Computed values

| crystal | space group | case | experimental value | functional | remark | result |
|---|---|---|---|---|---|---|
| vanadyl phosphate | P4/n | - | - | r2SCAN+rVV10 | - | LTC in the direction of easiest heat flow at 300 K from the phonon Boltzmann equation at the r2SCAN level 13.38 W/(m K) |
| In2TeSe2 | I41md | - | - | r2SCAN+rVV10 | - | LTC in the direction of easiest heat flow at 300 K from the phonon Boltzmann equation at the r2SCAN level 1.23 W/(m K) |
| GaAlGeSiAs2 | Pmn21 | - | - | r2SCAN | - | LTC in the direction of easiest heat flow at 300 K from the phonon Boltzmann equation at the r2SCAN level 45.02 W/(m K) |
| Rb2Hg3Se2S2 | Pbcn | temperature: 300 | - | r2SCAN | - | LTC in the direction of easiest heat flow at 300 K from the phonon Boltzmann equation at the r2SCAN level 0.46 W/(m K); average LTC at 300 K excluding isotope scattering, from r2SCAN Boltzmann transport calculations 0.41 W/(m K); four-phonon scattering fraction for heat-carrying modes at 300 K from the Boltzmann transport equation with r2SCAN 20.3 %; phonon mean free path at 50% cumulative lattice thermal conductivity at 300 K (BTE, r2SCAN) 10.2 nm; r2SCAN-BTE κl ∥ a at 300 K 0.46 W/(m K); phonon thermal conductivity along b at 300 K from r²SCAN Boltzmann transport calculations 0.43 W/(m K) |
| Mg3Ta6O11 | P-3m1 | temperature: 300 | - | r2SCAN | - | LTC in the direction of easiest heat flow at 300 K from the phonon Boltzmann equation at the r2SCAN level 19.12 W/(m K); average LTC at 300 K excluding isotope scattering, from r2SCAN Boltzmann transport calculations 17.55 W/(m K); four-phonon scattering fraction for heat-carrying modes at 300 K from the Boltzmann transport equation with r2SCAN 1.5 %; phonon mean free path at 50% cumulative lattice thermal conductivity at 300 K (BTE, r2SCAN) 148.5 nm; r2SCAN-BTE κl ∥ a at 300 K 19.12 W/(m K); phonon thermal conductivity along b at 300 K from r²SCAN Boltzmann transport calculations 19.12 W/(m K) |
| ScAlTeO6 | P312 | temperature: 300 | - | r2SCAN | - | LTC in the direction of easiest heat flow at 300 K from the phonon Boltzmann equation at the r2SCAN level 15.97 W/(m K); average LTC at 300 K excluding isotope scattering, from r2SCAN Boltzmann transport calculations 14.75 W/(m K); four-phonon scattering fraction for heat-carrying modes at 300 K from the Boltzmann transport equation with r2SCAN 2.3 %; phonon mean free path at 50% cumulative lattice thermal conductivity at 300 K (BTE, r2SCAN) 51.0 nm; r2SCAN-BTE κl ∥ a at 300 K 15.97 W/(m K); phonon thermal conductivity along b at 300 K from r²SCAN Boltzmann transport calculations 15.97 W/(m K) |
| AuInO2 | R-3m | temperature: 300 | - | r2SCAN | - | LTC in the direction of easiest heat flow at 300 K from the phonon Boltzmann equation at the r2SCAN level 35.33 W/(m K); average LTC at 300 K excluding isotope scattering, from r2SCAN Boltzmann transport calculations 25.45 W/(m K); four-phonon scattering fraction for heat-carrying modes at 300 K from the Boltzmann transport equation with r2SCAN 15.0 %; phonon mean free path at 50% cumulative lattice thermal conductivity at 300 K (BTE, r2SCAN) 86.9 nm; r2SCAN-BTE κl ∥ a at 300 K 20.47 W/(m K); phonon thermal conductivity along b at 300 K from r²SCAN Boltzmann transport calculations 20.47 W/(m K) |
| Li3LaBi2Te2O12 | I41/acd | temperature: 300 | - | r2SCAN | - | LTC in the direction of easiest heat flow at 300 K from the phonon Boltzmann equation at the r2SCAN level 1.02 W/(m K); average LTC at 300 K excluding isotope scattering, from r2SCAN Boltzmann transport calculations 0.96 W/(m K); four-phonon scattering fraction for heat-carrying modes at 300 K from the Boltzmann transport equation with r2SCAN 17.9 %; phonon mean free path at 50% cumulative lattice thermal conductivity at 300 K (BTE, r2SCAN) 0.8 nm; r2SCAN-BTE κl ∥ a at 300 K 0.93 W/(m K); phonon thermal conductivity along b at 300 K from r²SCAN Boltzmann transport calculations 0.93 W/(m K) |
| Al2SeO6 | P321 | temperature: 300 | - | r2SCAN | - | LTC in the direction of easiest heat flow at 300 K from the phonon Boltzmann equation at the r2SCAN level 19.52 W/(m K); average LTC at 300 K excluding isotope scattering, from r2SCAN Boltzmann transport calculations 18.74 W/(m K); four-phonon scattering fraction for heat-carrying modes at 300 K from the Boltzmann transport equation with r2SCAN 1.5 %; phonon mean free path at 50% cumulative lattice thermal conductivity at 300 K (BTE, r2SCAN) 68.8 nm; r2SCAN-BTE κl ∥ a at 300 K 17.76 W/(m K); phonon thermal conductivity along b at 300 K from r²SCAN Boltzmann transport calculations 17.76 W/(m K) |
| HgAl2GeAs4 | I-42m | temperature: 300, grain: 50 | - | r2SCAN+rVV10 | - | LTC in the direction of easiest heat flow at 300 K from the phonon Boltzmann equation at the r2SCAN level 6.76 W/(m K); average LTC at 300 K excluding isotope scattering, from r2SCAN Boltzmann transport calculations 6.36 W/(m K); four-phonon scattering fraction for heat-carrying modes at 300 K from the Boltzmann transport equation with r2SCAN 18.0 %; phonon mean free path at 50% cumulative lattice thermal conductivity at 300 K (BTE, r2SCAN) 63.2 nm; r2SCAN-BTE κl ∥ a at 300 K 6.76 W/(m K); phonon thermal conductivity along b at 300 K from r²SCAN Boltzmann transport calculations 6.76 W/(m K) |
| BaNi3O6 | C2/m | temperature: 300 | - | r2SCAN | without scattering by spins | LTC in the direction of easiest heat flow at 300 K from the phonon Boltzmann equation at the r2SCAN level 18.77 W/(m K); average LTC at 300 K excluding isotope scattering, from r2SCAN Boltzmann transport calculations 14.09 W/(m K); r2SCAN-BTE κl ∥ a at 300 K 18.76 W/(m K); phonon thermal conductivity along b at 300 K from r²SCAN Boltzmann transport calculations 16.80 W/(m K); κph ∥ c (300 K, BTE, r2SCAN) 6.54 W/(m K) |
| Ca2LuInTe4 | Cmmm | temperature: 300 | - | r2SCAN | - | LTC in the direction of easiest heat flow at 300 K from the phonon Boltzmann equation at the r2SCAN level 2.73 W/(m K); average LTC at 300 K excluding isotope scattering, from r2SCAN Boltzmann transport calculations 2.49 W/(m K); four-phonon contribution to the total scattering rate of heat-carrying phonons at 300 K (r2SCAN) 15 %; phonon mean free path at 50% cumulative lattice thermal conductivity at 300 K (BTE, r2SCAN) 18.2 nm; r2SCAN-BTE κl ∥ a at 300 K 2.37 W/(m K); phonon thermal conductivity along b at 300 K from r²SCAN Boltzmann transport calculations 2.28 W/(m K) |
| tungsten dioxide | P63/mmc | temperature: 300 | - | r2SCAN+rVV10 | - | LTC in the direction of easiest heat flow at 300 K from the phonon Boltzmann equation at the r2SCAN level 257.95 W/(m K); average LTC at 300 K excluding isotope scattering, from r2SCAN Boltzmann transport calculations 185.40 W/(m K); four-phonon scattering fraction for heat-carrying modes at 300 K from the Boltzmann transport equation with r2SCAN 2.0 %; phonon mean free path at 50% cumulative lattice thermal conductivity at 300 K (BTE, r2SCAN) 224.3 nm; r2SCAN-BTE κl ∥ a at 300 K 257.95 W/(m K); phonon thermal conductivity along b at 300 K from r²SCAN Boltzmann transport calculations 257.95 W/(m K) |
| CaHf(BO3)2 | R-3 | - | - | r2SCAN | - | LTC in the direction of easiest heat flow at 300 K from the phonon Boltzmann equation at the r2SCAN level 7.77 W/(m K) |
| LaLu3Te6 | C2/m | temperature: 300 | - | r2SCAN | - | LTC in the direction of easiest heat flow at 300 K from the phonon Boltzmann equation at the r2SCAN level 2.76 W/(m K); average LTC at 300 K excluding isotope scattering, from r2SCAN Boltzmann transport calculations 2.30 W/(m K); four-phonon scattering fraction for heat-carrying modes at 300 K from the Boltzmann transport equation with r2SCAN 5.0 %; phonon mean free path at 50% cumulative lattice thermal conductivity at 300 K (BTE, r2SCAN) 35.0 nm; r2SCAN-BTE κl ∥ a at 300 K 2.72 W/(m K); phonon thermal conductivity along b at 300 K from r²SCAN Boltzmann transport calculations 2.37 W/(m K) |
| La3Au3BiSb3 | C2 | - | - | r2SCAN | - | LTC in the direction of easiest heat flow at 300 K from the phonon Boltzmann equation at the r2SCAN level 1.51 W/(m K) |
| MgZn3Sb4 | P21 | temperature: 300 | - | r2SCAN | - | LTC in the direction of easiest heat flow at 300 K from the phonon Boltzmann equation at the r2SCAN level 1.66 W/(m K); average LTC at 300 K excluding isotope scattering, from r2SCAN Boltzmann transport calculations 1.61 W/(m K); four-phonon scattering fraction for heat-carrying modes at 300 K from the Boltzmann transport equation with r2SCAN 7.9 %; phonon mean free path at 50% cumulative lattice thermal conductivity at 300 K (BTE, r2SCAN) 61.7 nm; r2SCAN-BTE κl ∥ a at 300 K 1.54 W/(m K); phonon thermal conductivity along b at 300 K from r²SCAN Boltzmann transport calculations 1.66 W/(m K) |
| Hg2CdZnS4 | Pmn21 | temperature: 300 | - | r2SCAN+rVV10 | - | LTC in the direction of easiest heat flow at 300 K from the phonon Boltzmann equation at the r2SCAN level 1.11 W/(m K); average LTC at 300 K excluding isotope scattering, from r2SCAN Boltzmann transport calculations 0.84 W/(m K); Γ_4ph/Γ_total of heat-carrying phonons (r2SCAN+vdW, 300 K) 34 %; phonon mean free path at 50% cumulative lattice thermal conductivity at 300 K (BTE, r2SCAN) 8.2 nm; r2SCAN-BTE κl ∥ a at 300 K 1.11 W/(m K); phonon thermal conductivity along b at 300 K from r²SCAN Boltzmann transport calculations 0.62 W/(m K) |
| LiMoO2 | P-1 | - | - | r2SCAN | - | LTC in the direction of easiest heat flow at 300 K from the phonon Boltzmann equation at the r2SCAN level 16.98 W/(m K) |
| PbGe4Si3 | I-42m | temperature: 300 | - | r2SCAN+rVV10 | - | LTC in the direction of easiest heat flow at 300 K from the phonon Boltzmann equation at the r2SCAN level 24.56 W/(m K); average LTC at 300 K excluding isotope scattering, from r2SCAN Boltzmann transport calculations 24.31 W/(m K); four-phonon scattering fraction for heat-carrying modes at 300 K from the Boltzmann transport equation with r2SCAN 8.8 %; phonon mean free path at 50% cumulative lattice thermal conductivity at 300 K (BTE, r2SCAN) 414.4 nm; r2SCAN-BTE κl ∥ a at 300 K 24.56 W/(m K); phonon thermal conductivity along b at 300 K from r²SCAN Boltzmann transport calculations 24.56 W/(m K) |
| Mg2Cd2Te3Se | C2 | - | - | r2SCAN+rVV10 | - | LTC in the direction of easiest heat flow at 300 K from the phonon Boltzmann equation at the r2SCAN level 4.14 W/(m K) |
| MnGe2O5 | Pnma | temperature: 300 | - | r2SCAN | without scattering by spins | LTC in the direction of easiest heat flow at 300 K from the phonon Boltzmann equation at the r2SCAN level 9.81 W/(m K); average LTC at 300 K excluding isotope scattering, from r2SCAN Boltzmann transport calculations 4.64 W/(m K); r2SCAN-BTE κl ∥ a at 300 K 1.96 W/(m K); phonon thermal conductivity along b at 300 K from r²SCAN Boltzmann transport calculations 9.81 W/(m K); κph ∥ c (300 K, BTE, r2SCAN) 2.02 W/(m K) |
| Cd3Zn17O20 | P-4 | - | - | r2SCAN | - | LTC in the direction of easiest heat flow at 300 K from the phonon Boltzmann equation at the r2SCAN level 12.80 W/(m K) |
| NbTcS4 | Pm | temperature: 300 | - | r2SCAN+rVV10 | - | LTC in the direction of easiest heat flow at 300 K from the phonon Boltzmann equation at the r2SCAN level 78.53 W/(m K); average LTC at 300 K excluding isotope scattering, from r2SCAN Boltzmann transport calculations 51.92 W/(m K); four-phonon scattering fraction for heat-carrying modes at 300 K from the Boltzmann transport equation with r2SCAN 2.5 %; phonon mean free path at 50% cumulative lattice thermal conductivity at 300 K (BTE, r2SCAN) 135.5 nm; r2SCAN-BTE κl ∥ a at 300 K 72.00 W/(m K); phonon thermal conductivity along b at 300 K from r²SCAN Boltzmann transport calculations 78.53 W/(m K) |
| quartz-type boron phosphate | P3121 | temperature: 300 | - | r2SCAN+rVV10 | - | LTC in the direction of easiest heat flow at 300 K from the phonon Boltzmann equation at the r2SCAN level 24.76 W/(m K); average LTC at 300 K excluding isotope scattering, from r2SCAN Boltzmann transport calculations 16.12 W/(m K); four-phonon scattering fraction for heat-carrying modes at 300 K from the Boltzmann transport equation with r2SCAN 13.6 %; phonon mean free path at 50% cumulative lattice thermal conductivity at 300 K (BTE, r2SCAN) 41.1 nm; r2SCAN-BTE κl ∥ a at 300 K 11.69 W/(m K); phonon thermal conductivity along b at 300 K from r²SCAN Boltzmann transport calculations 11.69 W/(m K) |
| HfWRe2N6 | Cmcm | - | - | r2SCAN | - | LTC in the direction of easiest heat flow at 300 K from the phonon Boltzmann equation at the r2SCAN level 45.86 W/(m K) |
| Eu2Ta4WMoS12 | Amm2 | temperature: 300 | - | r2SCAN | without scattering by spins | LTC in the direction of easiest heat flow at 300 K from the phonon Boltzmann equation at the r2SCAN level 11.87 W/(m K); average LTC at 300 K excluding isotope scattering, from r2SCAN Boltzmann transport calculations 8.65 W/(m K); r2SCAN-BTE κl ∥ a at 300 K 2.34 W/(m K); phonon thermal conductivity along b at 300 K from r²SCAN Boltzmann transport calculations 11.19 W/(m K); κph ∥ c (300 K, BTE, r2SCAN) 11.87 W/(m K) |
| KMgAlAs2 | Cccm | - | - | r2SCAN | - | LTC in the direction of easiest heat flow at 300 K from the phonon Boltzmann equation at the r2SCAN level 3.88 W/(m K) |
| Al6WO12 | R-3 | temperature: 300 | - | r2SCAN | - | LTC in the direction of easiest heat flow at 300 K from the phonon Boltzmann equation at the r2SCAN level 15.02 W/(m K); average LTC at 300 K excluding isotope scattering, from r2SCAN Boltzmann transport calculations 14.96 W/(m K); four-phonon scattering fraction for heat-carrying modes at 300 K from the Boltzmann transport equation with r2SCAN 2.2 %; phonon mean free path at 50% cumulative lattice thermal conductivity at 300 K (BTE, r2SCAN) 66.6 nm; r2SCAN-BTE κl ∥ a at 300 K 14.83 W/(m K); phonon thermal conductivity along b at 300 K from r²SCAN Boltzmann transport calculations 14.83 W/(m K) |
| BeGeAs2 | I-42d | temperature: 300, grain: 20 | - | r2SCAN+rVV10 | - | LTC in the direction of easiest heat flow at 300 K from the phonon Boltzmann equation at the r2SCAN level 47.55 W/(m K); average LTC at 300 K excluding isotope scattering, from r2SCAN Boltzmann transport calculations 49.63 W/(m K); four-phonon scattering fraction for heat-carrying modes at 300 K from the Boltzmann transport equation with r2SCAN 6.2 %; phonon mean free path at 50% cumulative lattice thermal conductivity at 300 K (BTE, r2SCAN) 378.6 nm; r2SCAN-BTE κl ∥ a at 300 K 47.55 W/(m K); phonon thermal conductivity along b at 300 K from r²SCAN Boltzmann transport calculations 47.55 W/(m K) |
| RbMoF4 | P21/c | temperature: 300 | - | r2SCAN | without scattering by spins | LTC in the direction of easiest heat flow at 300 K from the phonon Boltzmann equation at the r2SCAN level 0.69 W/(m K); average LTC at 300 K excluding isotope scattering, from r2SCAN Boltzmann transport calculations 0.56 W/(m K); r2SCAN-BTE κl ∥ a at 300 K 0.41 W/(m K); phonon thermal conductivity along b at 300 K from r²SCAN Boltzmann transport calculations 0.60 W/(m K); κph ∥ c (300 K, BTE, r2SCAN) 0.64 W/(m K) |
| zirconium silicate | I41/amd | temperature: 300 | thermal conductivity = 0.0401 W/(cm K), or 4.01 W/(m K) (zircon, single crystal, in the basal plane, 318.7 K, natural crystal with some impurity) | r2SCAN | - | LTC in the direction of easiest heat flow at 300 K from the phonon Boltzmann equation at the r2SCAN level 23.74 W/(m K); average LTC at 300 K excluding isotope scattering, from r2SCAN Boltzmann transport calculations 21.42 W/(m K); four-phonon scattering fraction for heat-carrying modes at 300 K from the Boltzmann transport equation with r2SCAN 4.0 %; phonon mean free path at 50% cumulative lattice thermal conductivity at 300 K (BTE, r2SCAN) 52.5 nm; r2SCAN-BTE κl ∥ a at 300 K 19.65 W/(m K); phonon thermal conductivity along b at 300 K from r²SCAN Boltzmann transport calculations 19.65 W/(m K) |